Computed values

* rutile titanium dioxide, Cr_Ti defect, N↑ − N↓ equivalent to 2 μB at q = 0 and 3 μB at q = -1: HISS (remark: depends on the cell's size; this method missed its lab check) acceptor level (-1/0) above Ev 1.08 eV, acceptor level (-1/0) below Ec 3.07 eV
* α-quartz SiO2 in P3221, Zr on Si's site next to interstitial H, net spin 1 μB at charge 0 and 0 μB at charge -1, in a metastable form at charge -1: HISS (remark: one charge is never the lowest (negative U); this method missed its lab check) acceptor level (-1/0) above Ev 6.35 eV, acceptor level (-1/0) below Ec 2.62 eV
* excess Co atom in non-crystalline TeO₂, mean over the most stable site of each cell: PBEsol on r2SCAN geometries (remark: not checked against measurements; a learned potential made the glass) triple donor level (+2/+3) above Ev 0.82 eV
* B-Nb2O5 in C2/c, Zn on Nb's site: hybrid DFT (HSE06) (remark: the host's gap is unsure) transition level (-3/0) above Ev 1.64 eV, transition level (-3/0) below Ec 2.44 eV
* alpha-beryllium oxide, Pdᵢ defect: DD-RSH-CAM (remark: a lower state may be missing; less sure for a partly filled d or f shell; the host's gap may be too wide; this method missed its lab check) donor level (0/+1) above Ev 5.59 eV, donor level (0/+1) below Ec 6.08 eV, transition level (-2/0) above Ev 8.87 eV, transition level (-2/0) below Ec 2.80 eV, transition level (-4/-2) above Ev 10.52 eV, transition level (-4/-2) below Ec 1.15 eV
* ordered Hf₀.₅Zr₀.₅O₂ in Pc, No. 7, Oᵢ defect, N↑ − N↓ equivalent to 1 μB at q = +1 and 0 μB at q = 0: DD-r2SCAN (remark: one charge is never the lowest (negative U)) donor level (0/+1) above Ev 1.13 eV, donor level (0/+1) below Ec 5.20 eV
* isolated niobium adatom on an unsupported 2H-WSe₂ monolayer: hybrid DFT (HSE06) (remark: the same atoms are lower as another defect; a charge is only barely stable; such values missed their lab check) acceptor level (-1/0) above Ev 2.00 eV, acceptor level (-1/0) below Ec 0.08 eV, CTL (0/-1) w.r.t. vacuum -3.48 eV
* cubic dysprosia, Ruᵢ defect: r2SCAN with HSE06 band edges (remark: a lower state may be missing; less sure for a partly filled d or f shell; a charge may not be stable; an unsure finite-size correction; the carriers may be the host's own; the host's gap may be too narrow) transition level (+4/+5) above Ev 0.23 eV, transition level (+4/+5) below Ec 5.22 eV